Simulation summary

crystal & symmetry & theory & mean distance between the As site and its first-shell neighbors [Å] \\
\hline
GaAl2BAs4 & Cm & PBE & 2.365 \\
SnMgGe$_{2}$As$_{4}$ & #8 & r2SCAN & 2.587 \\